{"formula": "gallium aluminum arsenide (Ga7AlAs8)", "sg": "F-43m", "case": "lead at the aluminum position (Pb_Al), an ordered alloy", "xc": "DD-RSH-CAM", "distance from the Pb atom to its nearest neighbour, As (charge 0) [Å]": 2.70, "displacement of the Pb atom from the lattice site (charge 0) [Å]": 0.02}
{"formula": "indium aluminum arsenide (InAl3As4)", "sg": "P-43m", "case": "lead at the indium position (Pb_In), an ordered alloy", "xc": "DD-RSH-CAM", "distance from the Pb atom to its nearest neighbour, As (charge -1) [Å]": 2.81, "displacement of the Pb atom from the lattice site (charge -1) [Å]": 0.04}